Calculated properties

* NbMoSe4 (space group P-6m2), As substituting for Se (next to 3 Nb), 1 in 16: PBE+D3(BJ) mean density of states in a window of roughly ±0.4 eV centred on E_F 0.428 states/eV per atom